First-principles data

formula & space group & case & method & remark & result \\
\hline
amorphous 1:3:2 indium-gallium-zinc oxide & - & Zn atom (bonded to 5 O and 1 H; to 6 O without the defect; 2.12 Å from the defect) at an O vacancy holding one H (charge +1; as H on metal; the missing O was bonded to 1 Ga and 3 Zn; nearest metals Ga at 1.7 Å, Zn at 2.1 Å, Zn at 2.1 Å, Zn at 2.3 Å and Ga at 3.0 Å) & r²SCAN & such values missed their lab check; a learned potential made the glass & ⁶⁷Zn quadrupole coupling C_Q (eQV_zz/h) 14.3 MHz; electric-field-gradient (EFG) asymmetry η 0.76 \\
Si-I & - & (Oᵢ–V_Si) defect complex, charge -1, spin 1/2, about C2v symmetry, nucleus: Si with 4 Si at 2.36 to 2.38 Å, 2.38 Å from the atom with the most spin, mean of 2 alike & DD-PBE0 on HSE06 geometries & - & net unpaired spin inside the atomic Voronoi polyhedron 0.045 electrons \\
Sc-doped wurtzite AlN with Sc on 16.7% of cation sites & - & (0001) thin film, in-plane biaxial strain -2%, one Al₄₀Sc₈N₄₈ quasirandom supercell, homogeneous ferroelectric switching along the path through the planar h-BN-like configuration & HSE06 on r²SCAN+rVV10 geometries & not checked against measurements & switching barrier E_b 487.8 meV per formula unit \\
an isolated pair of neutral Si atoms & - & lowest electronic state found, relative to the separate atoms & scalar-relativistic MP2 & not checked against measurements & interatomic potential at 0.125 Å 10029.9 eV; interatomic potential at 0.15 Å 7379.3 eV; interatomic potential at 0.2 Å 4321.1 eV; interatomic potential at 0.25 Å 2715.0 eV; interatomic potential at 0.3 Å 1814.3 eV; interatomic potential at 0.35 Å 1283.3 eV \\
single F adatom on a freestanding 1T-HfS₂ monolayer & - & - & rev-vdW-DF2 & - & lowest-energy charge state for a mid-gap Fermi level -1 e \\
amorphous InGaZnO4 & - & Zn atom (bonded to 4 O at 1.96 to 2.11 Å), defect-free, quenched sample 2 & LAK on r²SCAN geometries & such values missed their lab check; a learned potential made the glass & ⁶⁷Zn quadrupole coupling C_Q (eQV_zz/h) 18.1 MHz \\
pristine Mo(110) & - & MoCl5 adsorbed on a full inhibitor layer of 1,3-dimethylimidazol-2-ylidene (bound by IMe → C5H7N2* + ½ H2; 2.6 per nm²), less one molecule per cell,, in-plane cell area 1.54 nm², pressure of the gas 10 Pa & transition-state theory on r²SCAN+rVV10 & not checked against measurements; with estimated vibrations & log10 θ_mol,eq (fractional, non-reactive) at 400 °C 0.0 \\
the reactant complex of the gas-phase reaction MoOCl4 + SiF(OSiH3)3 → MoOCl3F + SiCl(OSiH3)3 & - & singlet; second reactant: a molecular model of a fluoride; surface modeled: silica & ωB97X-D3(BJ) & - & d(Mo–Cl) for the bond broken by the reaction 2.30 Å; Mo–Cl Mayer BO (bond cleaved in the reaction) 1.02; d(Si–F) for the bond broken by the reaction 1.62 Å; Si–F Mayer BO (bond cleaved in the reaction) 0.96; Mo-F bond distance (bond that forms during the reaction) 2.55 Å; Mayer bond order of the new Mo–F bond made by the reaction 0.12 \\
MeCpH adsorbed on Ir(211) & - & MeCpH: 1-methylcyclopentadiene & optB88-vdW//rev-vdW-DF2 & the same calculation in rev-vdW-DF2 missed its lab check & adsorption energy ΔE_ads (exothermic negative) -3.30 eV; formation energy referenced to gas-phase CH₄ and H₂ 3.15 eV \\
Pd₂Si & P6̄2m, No. 189 & suspended (112̄0)-oriented film, 0.32 nm in thickness,, [11̄00] transport at 300 K, asymmetrically terminated film of 5 atomic planes, Pd outermost on top with the next Pd plane 0.44 Å below the cut & RPBE on rescaled r²SCAN geometries & not checked against measurements & ballistic conductance per unit width 1.87 G₀/nm; ballistic conductance per unit cross-sectional area 0.443 ×10¹⁵ S/m²; ballistic conductance per unit area relative to bulk 1.25; electrical conductivity normalized to the bulk value for the same constant relaxation time 0.710 \\
amorphous Ga2O3 & - & Ga atom (neighbours O at 1.88, 1.88, 1.91, 2.02 and 2.12 Å; nearest metal Ga at 2.98 Å; 2.51 Å from the defect) at interstitial H (charge 0; as H on metal; nearest metals Ga at 1.8 Å, Ga at 2.5 Å, Ga at 2.5 Å, Ga at 2.8 Å and Ga at 3.0 Å) & r²SCAN & a learned potential made the glass; this form is never the stable one in HSE06 & site-projected s spin magnetisation (PAW sphere) -0.002 electrons; p-electron spin moment of the atom within its PAW sphere -0.003 electrons; d spin density integrated over the atom's PAW sphere 0.000 electrons \\
dissociation of adsorbed CH₂CH into CH₂C* and H* on Si-terminated t-WSi₂(112) (tetragonal) & - & - & RPBE//rev-vdW-DF2 & the barrier may be too low, as DFT didn't follow the whole path & activation energy from the adsorbed reactant 1.04 eV \\
splitting of CoO(CH₂CHCH₂)* into co-products CoO* and CH₂CHCH₂* on the (0001) face of cobalt & - & - & rev-vdW-DF2 & this method puts whole depositions too far uphill & ΔE_rxn (species adsorbed separately) 0.27 eV \\
rutile O₂Sn & P4₂/mnm, No. 136 & Auᵢ defect & r²SCAN with HSE06 band edges + a hydrogenic model with r²SCAN's band mass & a lower state may be missing; spin-orbit coupling matters here, and is left out; less sure for a partly filled d or f shell; the host's gap may be too narrow & (+1/0) thermodynamic transition level above the valence band edge 2.83 eV; (+1/0) thermodynamic transition level below the conduction band edge 0.02 eV \\
fluorinated α-Al₂O₃(0001) with 15.3 F/nm² & - & reaction Al* + 3 F* + 3 SiH4(g) → Al vacancy + AlH3(g) + 3 SiH3F(g) at a top Al atom (originally bonded to 3 O and 3 F), 1.37 nm² supercell & rev-vdW-DF2//r²SCAN+rVV10 & r2SCAN+rVV10 missed its lab check on which materials etch & ΔE_rxn per atom removed (overall reaction) 5.81 eV \\
Hf(HCl)(NH)Cl₂* on Hf/N-terminated HfN(100) & - & - & rev-vdW-DF2 & - & d(Hf_ads–N_surf), shortest 2.11 Å; shortest Hf_ads–Hf_surf distance 3.03 Å; d(Cl_ads–Hf_surf), shortest 2.69 Å; d(N_ads–Hf_surf), shortest 2.16 Å; longest Hf-Cl bond length in the adsorbate 2.91 Å; Cl–H bond length in the adsorbate 1.37 Å \\
the gas-phase reaction ZnMe(iBu) → ZnHMe + Me2C=CH2 & - & - & transition-state theory on CCSD(T)//PBE0-D3(BJ) & not checked against measurements & base-10 logarithm of the high-pressure limiting rate constant (in s⁻¹) at 200 °C -6.8; base-10 logarithm of the high-pressure limiting rate constant (in s⁻¹) at 300 °C -3.3; base-10 logarithm of the high-pressure limiting rate constant (in s⁻¹) at 400 °C -0.8 \\
pristine Ru(0001) & - & reaction Hf(NMe2)4 → C8H23HfN4* + H* (by C-H scission; Hf(NMe2)4 = tetrakis(dimethylamido)hafnium) at a full inhibitor layer of N,N-dimethylaniline (bound by PhNMe2 → C8H10N* + ½ H2; 1.9 per nm²), in-plane cell area 1.57 nm², pressure of the gas 10 Pa & transition-state theory on r²SCAN+rVV10 & not checked against measurements; assumes that the H is carried off; the inhibitors move aside, over an unknown barrier; with estimated vibrations & log10 of the net rate per site in s⁻¹ at 150 °C, ignoring competing reactions -11.4; log10 of the net rate per site in s⁻¹ at 250 °C, ignoring competing reactions -10.5; log10 of the net rate per site in s⁻¹ at 350 °C, ignoring competing reactions -9.9 \\
scission of surface-bound CCN into surface-bound CN and a carbon adatom on the Si termination of NbSi₂(101̄2) & - & - & harmonic transition-state theory on rev-vdW-DF2 & this method missed its lab check on barriers; the surface itself rearranges & lg(k_fwd/s⁻¹) at 200 °C -1.6; lg(k_fwd/s⁻¹) at 300 °C 1.0; lg(k_fwd/s⁻¹) at 400 °C 2.9; log10 k_b (s⁻¹ per site, unit coverages) at 300 °C 5.8 \\
GaN with 41.7% cation-site Sc doping in the layered-hexagonal (h-BN-type) phase, layers held planar & - & 0% biaxial strain relative to the wurtzite phase's (0001) plane, one Ga₂₈Sc₂₀N₄₈ SQS cell & r²SCAN+rVV10 & - & V per cation 22.97 Å^3; unit-cell c/a ratio 1.433; σ_∥ (mean in-plane stress, tensile positive) -20.2 GPa \\
fcc Ni & - & migration of the F interstitial, path: the lowest for long-range travel & RPBE & a loosely converged saddle; this method missed its lab check & volume of migration, defined as +∂E_m/∂p -0.5 Å^3; biaxial strain sensitivity of the activation energy for migration, (111) plane, tension positive, signed minimum over orientations 7 meV/%; rate of change of the diffusion barrier with equibiaxial tensile strain in the (111) plane, highest value over orientations 9 meV/%; strain coefficient of the migration energy under uniaxial tension along [100] 2 meV/% \\
unsupported (100) nanosheet comprising 6 cationic layers of antipolar Pbca-ZrO₂ & - & hkl in the 10.1 × 5.3 × 5.1 Å cell setting, 2 NH₃/27 Å² adsorbed on each face & HSE06 on r²SCAN+rVV10 geometries & not checked against measurements; the lowest empty level may be a vacuum state; sensitive to the arrangement of H; the k-mesh can miss a band edge & electron affinity E_vac − E_C (avg. of both sides) 0.58 eV; calculated band gap E_g (counting any surface states) 4.74 eV \\
amorphous In-Zn oxide (In:Zn = 1:3) & - & O atom (bonded to 2 In and 2 Zn; 3.80 Å from the defect) at an O vacancy holding one H (charge +1; as H on metal; the missing O was bonded to 2 In and 2 Zn; nearest metals Zn at 1.8 Å, Zn at 2.3 Å, In at 2.5 Å, In at 2.6 Å and Zn at 2.8 Å) & HSE06 on r²SCAN geometries & such values missed their lab check; a learned potential made the glass & ¹⁷O quadrupolar coupling constant C_Q 2.20 MHz \\
indium gallium oxide (amorphous, 1 In per 5 Ga) & - & O atom (bonded to 1 In and 2 Ga; 2.70 Å from the defect) at an O vacancy (charge 0; the missing O was bonded to 3 Ga; nearest metals Ga at 1.5 Å, Ga at 1.6 Å, Ga at 2.2 Å, Ga at 3.5 Å and Ga at 3.9 Å) & LAK on r²SCAN geometries & such values missed their lab check; a learned potential made the glass & ¹⁷O quadrupolar coupling constant C_Q 5.28 MHz \\